Calculated properties

We ran r²SCAN on Nb2SSeTe2 (P3m1, #156) (P3m1 ordered phase, 31% dissimilar pairs) (remark: doubtful: it includes the strain energy of another functional's geometry) and found that its energy relative to the P3m1 order with 8% unlike pairs is -1.171 meV/atom.